## pristine W(110), reaction Hf(MeCp)2Me(OMe) → C14H19HfO* + H* (by C-H scission; Hf(MeCp)2Me(OMe) = methoxo(methyl)bis(methylcyclopentadienyl)hafnium) at a full inhibitor layer of 3-hexyne (bound by hexyne → C6H9* + ½ H2; 3.4 per nm²), at a gas pressure of 10 Pa, in a 1.48 nm² simulation cell
transition-state theory on r²SCAN+rVV10 results
remark: not checked against measurements; a product has no bond to the surface, and might desorb; assumes that the H is carried off; with estimated vibrations
base-10 logarithm of the per-site net rate in s⁻¹ at 150 °C, assuming no competing reactions: -16.9
base-10 logarithm of the per-site net rate in s⁻¹ at 250 °C, assuming no competing reactions: -14.5
base-10 logarithm of the per-site net rate in s⁻¹ at 350 °C, assuming no competing reactions: -12.9

## gaseous AlMe3(OH2), name: aquatrimethylaluminium
r²SCAN-D4//ωB97X-D3(BJ) results
remark: not checked against measurements; more diffuse functions might bind the anion more
AEA: 0.30 eV
vertical detachment energy of the anion: 0.37 eV

## 2-atom Rh cluster on chlorinated monoclinic HfO2(-111), with 2.3 terminal Cl and 6.9 bridging Cl per nm², lowest-energy configuration found, surface reaction allowed
r²SCAN+rVV10 results
remark: an atom lies within the surface; it reacts with the surface, and a lower structure may well be missing
shortest Rh-Rh internuclear distance in the cluster: 2.60 angstrom
nearest-neighbor distance to a surface O atom: 2.11 angstrom
Bader net charge on the supported cluster (positive = electron-deficient): 0.09 e
total Hirshfeld spin moment of the cluster: 0.0 Bohr magnetons
adhesion energy relative to the free cluster frozen in its supported geometry (positive = bound): 5.49 eV

## isolated S⁰–Cu⁰ atom pair, pair energy minus the sum of the isolated-atom energies, lowest state found
scalar-relativistic PBE0 results
remark: not checked against measurements
two-body interaction energy at 1.8 Å separation: -2.258 eV